Computed values

DFT-PBEsol predicts that ordered Ba<sub>1.5</sub>Sr<sub>0.5</sub>ZrO<sub>4</sub> (Amm2) has an orientationally averaged effective hole mass (harmonic average) of 1.719 m_e.

DFT-PBEsol predicts that HfGeTiO6 (P3m1) has an orientationally averaged effective hole mass (harmonic average) of 0.907 m_e.

DFT (r2SCAN) gives KScTi2O6 (Amm2) an orientationally averaged effective hole mass (harmonic average) of 1.603 m_e.

DFT-PBE gives CdGa<sub>2</sub>O<sub>4</sub> (cadmium gallate) (R3m) (shear strain of +1.5% between the [1-100] and [0001] directions) (remark: doubtful) an orientationally averaged effective hole mass (harmonic average) of 2.259 m_e.

DFT (r2SCAN) predicts that Ga1 N5 Sc3 Y1 (R3m) has an orientationally averaged effective hole mass (harmonic average) of 0.583 m_e.

DFT (r2SCAN) predicts that Al1 Cu2 O4 Sc1 (C2/m) (uniaxial strain ∥ [010]: +1%, transverse dimensions constant) (remark: doubtful) has an orientationally averaged effective hole mass (harmonic average) of 4.871 m_e.

PBE+D3(BJ) gives ordered CdSe<sub>0.5</sub>S<sub>0.5</sub> (P-4m2) (uniaxially strained by -1% along [100]) an orientationally averaged effective hole mass (harmonic average) of 0.217 m_e.

r²SCAN+D3(BJ) predicts that Ga2SeS (P63mc) (-1% biaxial strain in the (0001) plane) has an orientationally averaged effective hole mass (harmonic average) of 0.412 m_e, a strain-induced change in total energy of 2.337 meV/atom and a mean in-plane stress (negative in compression) of -1.484 GPa.

RPBE predicts that La2Zr2O7 (Fd-3m) (remark: doubtful) has an orientationally averaged effective hole mass (harmonic average) of 0.819 m_e.

DFT-PBE predicts that ordered Sn<sub>0.5</sub>Ge<sub>1.5</sub>SiN<sub>4</sub> (Imm2) (biaxial ε<sub>∥</sub> = -2%, (001) plane) has an orientationally averaged effective hole mass (harmonic average) of 0.953 m_e.

revPBE+D3(BJ) gives O2 Sn1 Zn1 (P4mm) (remark: doubtful) an orientationally averaged effective hole mass (harmonic average) of 1.138 m_e.

optB86b-vdW predicts that ordered GaSe<sub>0.75</sub>S<sub>0.25</sub> (P3m1) has an orientationally averaged effective hole mass (harmonic average) of 0.242 m_e.